Calculated properties

Calculations on GaB5P6 (space group P31m, #157) with PET-MAD-S 1.6 (machine-learned potential) yield a bulk modulus of 152 GPa.
Calculations on strontium peroxide (space group Cmcm, #63) (-2% axial strain in the [100] direction) with r2SCAN+D4 yield a static permittivity of 6.5.